Simulation summary

We ran LAK on r2SCAN geometries on β-Ga2O3 (space group C2/m) doped with 6.3×10²⁰ cm⁻³ Ge substituting for 1.67% of the Ga (ordered neutral dopants, site CN = 4 (O neighbors), undoped-host lattice (r2SCAN), site sym. m, w/o SOC) (remark: not checked against measurements; another form is close in energy, and other methods may prefer it) and found that its Fermi level above the conduction band edge (undoped host with as many electrons in jellium) is 0.820 eV.
We ran LAK on r2SCAN geometries on β-Ga2O3 (C2/m) with Ge on 2.5% of the Ga sites (9.5×10²⁰ cm⁻³) (periodic array of neutral dopants, site beside 4 O, at the undoped r2SCAN lattice, site symmetry m, no spin-orbit coupling) (remark: not checked against measurements; another form is close in energy, and other methods may prefer it) and found that its Fermi level above the conduction band edge is 1.016 eV.
When Si3Ge:Sb (P-4m2, [Sb] = 3.8×10²⁰ cm⁻³, 3.12% of Ge sites) (neutral dopants arranged periodically in an ordered alloy, fixed undoped r2SCAN cell, without spin-orbit interaction) is calculated with LAK on r2SCAN geometries (remark: not checked against measurements; the sampled k-points may miss some valleys), the Fermi level above the conduction band edge is 0.276 eV.
We ran r2SCAN on cubic SiC (3C, F-43m) with 3.7% of the carbon atoms replaced by nitrogen (1.8×10²¹ cm⁻³) (neutral dopants arranged periodically, fixed undoped r2SCAN cell, without spin-orbit interaction) (remark: not checked against measurements) and found that its Fermi level above the conduction band edge is 0.691 eV.
We ran r2SCAN on R3m-phase InGaZnO4 doped on the In site at Hf/(Hf + In) = 11.1 at.% (1.4×10²¹ Hf atoms/cm³) (non-SOC calculation, crystal with distinct Ga and Zn layers, ordered array of charge-neutral dopants, local symmetry C_s, undoped lattice constants from r2SCAN) (remark: not checked against measurements; another form is close in energy, and other methods may prefer it) and found that its Fermi level above the conduction band edge (undoped host with as many electrons in rigid bands) is 1.338 eV and its density of states at the Fermi level (undoped host with as many electrons in rigid bands) is 2.1e+21 per eV per cm³.
When heavily doped Si (Fd-3m) with As substituting for 0.463% of the host atoms (2.3×10²⁰ cm⁻³) (neutral dopants arranged periodically, fixed undoped r2SCAN cell, without spin-orbit interaction) is calculated with r2SCAN (remark: not checked against measurements), the Fermi level above the conduction band edge (undoped host with as many electrons in rigid bands) is 0.120 eV and the density of states at the Fermi level (undoped host with as many electrons in rigid bands) is 3.1e+21 per eV per cm³.
We ran r2SCAN on phosphorus-doped SiGe (F-43m) with a dopant concentration of 2.2×10²⁰ atoms/cm³ (0.926% of the germanium replaced) (neutral dopants arranged periodically in an ordered alloy, fixed undoped r2SCAN cell, without spin-orbit interaction) (remark: not checked against measurements) and found that its Fermi level above the conduction band edge (undoped host with as many electrons in rigid bands) is 0.105 eV and its density of states at the Fermi level (undoped host with as many electrons in rigid bands) is 3.1e+21 per eV per cm³.
When rhombohedral (R3m) InGaZnO4 in which 6.25% of the Zn is replaced by Zr ([Zr] = 7.7×10²⁰ cm⁻³) (Ga and Zn on separate crystal planes, periodically arranged neutral dopants, cell fixed to the undoped r2SCAN one, spin-orbit interaction omitted) is calculated with TASK on r2SCAN geometries (remark: not checked against measurements), the Fermi level above the conduction band edge is 1.317 eV.
We ran LAK on r2SCAN geometries on Se-doped GaN (P63mc, 1.39% of N sites substituted, 6.1×10²⁰ cm⁻³) (neutral dopants arranged periodically, fixed undoped r2SCAN cell, without spin-orbit interaction) (remark: not checked against measurements) and found that its Fermi level above the conduction band edge (undoped host with as many electrons in rigid bands) is 0.929 eV and its density of states at the Fermi level (undoped host with as many electrons in rigid bands) is 1.3e+21 per eV per cm³.
When Si (Fd-3m) with Sb on 3.12% of the Si sites (1.5×10²¹ cm⁻³) (periodic array of neutral dopants, at the undoped r2SCAN lattice, no spin-orbit coupling) is calculated with LAK on r2SCAN geometries (remark: not checked against measurements), the Fermi level above the conduction band edge (undoped host with as many electrons in rigid bands) is 0.341 eV and the density of states at the Fermi level (undoped host with as many electrons in rigid bands) is 8.1e+21 per eV per cm³.
When In2O3 (Ia-3) with Zr on 3.12% of the In sites (9.5×10²⁰ cm⁻³) (periodic array of neutral dopants, site beside 6 O, at the undoped r2SCAN lattice, site symmetry 2, no spin-orbit coupling) is calculated with r2SCAN (remark: not checked against measurements; another form is close in energy, and other methods may prefer it), the Fermi level above the conduction band edge (undoped host with as many electrons in jellium) is 1.212 eV.
When heavily P-doped 4H-SiC (P6_3mc) with 2.08% substitution on the Si sublattice (1.0×10²¹ cm⁻³) (ordered neutral k-site dopants, 4 C neighbors, undoped-host lattice (r2SCAN), site sym. 3m, w/o SOC) is calculated with HSE06 on r2SCAN geometries (remark: not checked against measurements; another form is close in energy, and other methods may prefer it), the Fermi level above the conduction band edge (undoped host with as many electrons in jellium) is 0.334 eV.
When Ga-doped ZnO (P63mc, 6.25% of Zn sites substituted, 2.6×10²¹ cm⁻³) (neutral dopants arranged periodically, fixed undoped r2SCAN cell, without spin-orbit interaction) is calculated with LAK on r2SCAN geometries (remark: not checked against measurements), the Fermi level above the conduction band edge (undoped host with as many electrons in jellium) is 1.746 eV.
When 3C-SiC (F-43m) with As on 1.56% of the C sites (7.6×10²⁰ cm⁻³) (periodic array of neutral dopants, at the undoped r2SCAN lattice, no spin-orbit coupling) is calculated with HSE06 on r2SCAN geometries (remark: not checked against measurements), the Fermi level above the conduction band edge (undoped host with as many electrons in jellium) is 0.436 eV.
When InGaZnO4 (R3m) with Ge on 11.1% of the In sites (1.4×10²¹ cm⁻³) (crystal with Ga and Zn in separate layers, periodic array of neutral dopants, at the undoped r2SCAN lattice, no spin-orbit coupling) is calculated with TASK on r2SCAN geometries (remark: not checked against measurements), the Fermi level above the conduction band edge (undoped host with as many electrons in jellium) is 1.262 eV.
When In2O3 (Ia-3) with Si on 6.25% of the In sites (1.9×10²¹ cm⁻³) (periodic array of neutral dopants, site beside 6 O, at the undoped r2SCAN lattice, site symmetry -3, no spin-orbit coupling) is calculated with HSE06 on r2SCAN geometries (remark: not checked against measurements; another form is close in energy, and other methods may prefer it), the Fermi level above the conduction band edge is 1.748 eV.